First-principles data

crystal & space group & system & functional & mean outward shift of the defect site's first shell of neighbours [Å] & largest shift of a host atom [Å] \\
\hline
ScSbO$_{4}$ & P2$_{1}$/c, #14 & neutral Sb vacancy, supercell of 24 atoms & HSE06 hybrid DFT & 0.101 & 0.454 \\
URhSn & P$\bar{6}$2m, #189 & neutral Sn-on-U antisite defect, supercell of 27 atoms & DFT (PBEsol) & 0.034 & 0.096 \\
AgBiOSe & P4/nmm & neutral Bi vacancy, 32-atom cell & r2SCAN meta-GGA & 0.219 & 0.221 \\
Mg$_{4}$TiSiO$_{8}$ & C2/m, #12 & neutral O vacancy (next to 3 Mg and 1 Ti), supercell of 28 atoms & r2SCAN meta-GGA & -0.052 & 0.201 \\
Ga$_{4}$AlAs$_{4}$Sb & R3m, #160 & neutral Ga vacancy (site 1 of 4), supercell of 30 atoms & r2SCAN meta-GGA & -0.224 & 0.442 \\
Cd$_{2}$Zn$_{5}$S$_{6}$Te & R3m, #160 & neutral Cd vacancy (site 2 of 2), supercell of 42 atoms & r2SCAN meta-GGA & -0.200 & 0.233 \\
Mg$_{2}$Ti$_{3}$AlS$_{8}$ & R$\bar{3}$m, #166 & neutral Ti vacancy, supercell of 28 atoms & r2SCAN meta-GGA & 0.050 & 0.172 \\
Co2Al3 & I4/mmm & neutral Co vacancy, 25-atom cell & r2SCAN meta-GGA & -0.079 & 0.123 \\
Si$_{2}$CGe & Pmm2, #25 & neutral Ge vacancy (site 2 of 3), supercell of 48 atoms & r2SCAN meta-GGA & -0.352 & 0.444 \\
YSc4InN6 & P-3m1 & neutral N vacancy (next to 6 Sc), 36-atom cell & r2SCAN meta-GGA & 0.112 & 0.113 \\
LaScAl$_{2}$ & Fm$\bar{3}$m, #225 & neutral La vacancy, supercell of 32 atoms & r2SCAN meta-GGA & -0.633 & 0.633 \\
In$_{2}$Al$_{3}$N$_{5}$ & C2, #5 & neutral N vacancy (next to 2 Al and 2 In), supercell of 30 atoms & r2SCAN meta-GGA & -0.022 & 0.229 \\
Mn3Fe3Ge2 & P-6m2 & neutral Mn-on-Fe antisite, 24-atom cell & r2SCAN meta-GGA & 0.019 & 0.070 \\
Ti$_{4}$IrRh & P4/mmm, #123 & neutral Ti vacancy (next to 1 Ir, 4 Rh and 9 Ti), supercell of 24 atoms & r2SCAN meta-GGA & -0.025 & 0.076 \\
LaNbO$_{4}$ & P2$_{1}$, #4 & neutral O vacancy (site 1 of 4), supercell of 24 atoms & HSE06 hybrid DFT & 0.008 & 0.300 \\
ZrNb2Al & P4/mmm & neutral Zr vacancy, 32-atom cell & r2SCAN meta-GGA & -0.065 & 0.168 \\